DFT results

An In atom (bonded to 5 O at 2.04 to 2.33 Å) in amorphous In-Ga-Zn oxide (In:Ga:Zn = 3:2:1) (defect-free, quenched sample 8) was studied in r2SCAN (remark: such values missed their lab check, which had only other elements; a learned potential made the glass), where its ¹¹⁵In nuclear quadrupole coupling constant (C_Q) equals -326 MHz and its EFG asymmetry parameter η equals 0.37.
Within r2SCAN ΔSCF on r2SCAN+rVV10 geometries, a Cl atom (bonded to Mo) of intact adsorbed MoO2Cl2 on clean Cu(100) (adsorbed at a surface density of 0.99 × 10¹⁴ per cm²) (remark: not checked against measurements; at best metastable, as a reacted form is lower) is found to have a Cl 2p3/2 BE shift, initial-state part (adsorbate-free surface WF added, reference: Cl bonded to Mo in gas-phase MoO₂Cl₂) of -1.15 eV.
The Ge-H pair (Ge_Si–Hᵢ) in 4H-silicon carbide [P6₃mc, No. 186] (Si(k) site, total magnetization 1 μ_B (q = 0) and 0 μ_B (q = -1)) was studied in r2SCAN (remark: one charge is never the lowest (negative U); the pair isn't bound at some charges), where its configuration-coordinate difference ΔQ between the q = 0 and q = -1 equilibrium geometries equals 1.06 amu^½ Å and its ΔR_max between charge states 0 and -1 equals 0.11 Å.
the aqueous cleavage of the Si-C bond of SiF3-CH=CH2 (a cluster model of a low-k film, as made or after a plasma) by HF (associative pathway, 3 additional explicit waters, etchant concentration 1 mol/L) was studied in ωB97M-V/SMD//B3LYP-D4 (remark: this method missed its lab check), where its activation free energy at 25 °C (largest rise from the reactants or any earlier minimum) equals 106.6 kJ mol⁻¹, its log10 of the Eyring rate constant per bond (s⁻¹) at 25 °C and 1 M etchant equals -5.9 and its dilute-limit log k at 25 °C (k = second-order Eyring rate constant per bond in M⁻¹ s⁻¹) equals -5.9.
A substitutional Fe impurity at the B site in boron nitride [F4̄3m, No. 216] (M_tot = 4 μ_B at q = +1, M_tot = 5 μ_B at q = 0, metastable state at q = +1) was studied in r2SCAN (remark: a lower electronic state was found; such values missed their lab check), where its free-to-bound emission linewidth at 0 K (electron capture in charge state +1) equals 0.54 eV.
Within HISS + one-dimensional multiphonon theory with HSE06 coupling, a substitutional As impurity at the O site in monoclinic zirconia (O site, CN = 3 (Zr), d_avg = 2.09 Å, M = 0 μB (q = +3), 1 μB (q = +2), metastable at q = +3) (remark: it has rearranged away from the named sites; one charge is never the lowest (negative U); other routes probably dominate; such values missed their lab check badly, and real capture can be far faster) is found to have an electron capture cross section by direct multiphonon emission at 300 K for the defect in charge state +3 of 1e-18 cm².
Within r2SCAN+rVV10, the etch step (*NH)(*O)Si(OH)2 + H2O(g) + H2O(g) → (*NH)Si(OH)3 + *OH + H2O(g) (H2O breaking the Si-O back bond, with a second H2O as the proton's relay; once the site has reacted with 1 H2O) on amorphous Si2N2O with 1.7 NH2, 3.4 OH and 3.4 NH per nm² (at the Si that starts bonded to O at 1.62, O at 1.63, O at 1.66 and N at 1.71 Å, whose 1.66 Å bond breaks, 1.18 nm² cell) (remark: its edge-sharing tetrahedra may be unusually reactive; one patch of a glass that a learned potential made; one site of one small amorphous model; the surface is metastable, as it has a lower form) is found to have a ΔZPE of reaction (isolated reactants to isolated products) of 0.07 eV.
Ge-doped rocksalt ZnO with Ge on 4.17% of cation sites and charge-compensating cation vacancies on 4.17% (zero external stress, random alloy modelled by one Zn₄₄Ge₂O₄₈ SQS) was studied in r2SCAN+rVV10 (remark: not checked against measurements), where its unit-cell edge length a equals 4.248 Å.
Within ωB97M-V/SMD//B3LYP-D4 with 12 explicit outer waters, [TiO(C₉H₇NO)(H₂O)₄]2+ in water (octahedral, singlet, ligand bound by 1 phenolic O, protonated at ring N; ligand, in any protonation state: 8-hydroxyquinolinate) is found to have a total charge on the outer waters from IAO population analysis of 0.52 e.
The reaction Zn-O + NH3 → Zn-NH2 + H-O of one molecule with one Zn-O bond in vitreous ZnSnO₃ (for one 2.09 Å bond chosen as representative, with 4 O around the Zn under attack and 2 Sn plus 1 Zn around the leaving O, at 95° and 140° to the bond) was studied in rev-vdW-DF2 on r2SCAN+rVV10 geometries (remark: not checked against measurements; a learned potential made the glass; other bonds change too; the search is unsure in glasses with a metal), where its initial-state energy (molecule next to the bond) referenced to the free gas and the bare glass equals 1.46 eV.
Fe on Ga's site next to Li on Ga's site in beta-Ga2O3 [C2/m] (charge 0, spin 5/2, on the Ga site with 4 O at a mean 1.84 Å and the Ga site with 6 O at a mean 2.00 Å, about C1 symmetry, nucleus: O with 1 Li at 2.00 Å and 2 Ga at 2.01 to 2.02 Å, 4.3 Å from the atom with the most spin) was studied in HSE06, where its ¹⁷O HFC principal value Aii (lowest in magnitude) equals 17.1 MHz, its intermediate-magnitude principal value of the ¹⁷O hyperfine tensor equals 17.6 MHz, its principal component of A(¹⁷O) with the largest absolute value equals -63.7 MHz and its core-polarisation term of the isotropic ¹⁷O HFCC equals 23.0 MHz.
Within r2SCAN on r2SCAN+rVV10 geometries, a C atom (in C8H27HfN4; bonded to 3 H and N; one of 8 alike) of reacted Hf(NMe2)4 (turned into C8H27HfN4 (with H3 from the slab, on O)) on O-terminated TiN(111) (1 ML of O on the sites of the next N layer, with H on one third of the O atoms) (adsorbed at a surface density of 0.62 × 10¹⁴ per cm²) (remark: an idealized termination; other products may be lower) is found to have a Bader effective charge of carbon in the ground state of 0.27 e and a spread of initial-state C 1s binding-energy shifts over like sites (maximum minus minimum) of 0.47 eV.
Within PBEsol, polar orthorhombic (Pca21) Hf₀.₅Zr₀.₅O₂ with Ho on 12.5% of the cation sites and compensating vacancies on 3.12% of the O sites (fully relaxed, one Hf₁₄Zr₁₄Ho₄O₆₂ SQS, uniform shift-across (SA) switching path through Pbcm, O passing through the cation planes) (remark: not checked against measurements) is found to have a polarization switching barrier of 164.0 meV per formula unit, an energy offset of the reversed-polarization state from the starting state, without dopant migration of 20.6 meV per formula unit and a c-axis spontaneous polarization, half the polarization change on switching of 70.2 μC/cm2.
W randomly substituted for Ti in titanium disilicide [Fddd, No. 70] (36% of Ti sites, equivalent to 11.9 per 100 total lattice sites, no thermal vibrations, isotropic average) was studied in PBEsol + Kubo-Greenwood, where its residual resistivity ρ0 equals 80.6 μΩ-cm and its residual resistivity per unit defect concentration equals 6.8 μΩ cm per % of sites.
polar orthorhombic (Pca21) Hf0.5Zr0.5O2 with Er on 6.25% of the cation sites and compensating vacancies on 1.56% of the O sites ((001) film at +2% biaxial strain, one quasi-random Hf15Zr15Er2O63 cell, uniform polarization reversal with the polar and spacer layers swapping roles) was studied in r2SCAN (remark: not checked against measurements), where its energy offset of the reversed-polarization state from the starting state, without dopant migration equals 6.7 meV per formula unit and its c-axis spontaneous polarization, half the polarization change on switching equals 38.7 μC/cm2.
the reaction NiCp(NO)* → Ni(Cp)* + NO* on Al-terminated NiAl(100) was studied in rev-vdW-DF2 (remark: this method missed its lab check; it probably has a faster way to split; no saddle, as the path falls straight to the products), where its barrier along the proposed path, relative to the gas-phase reactant equals -3.81 eV.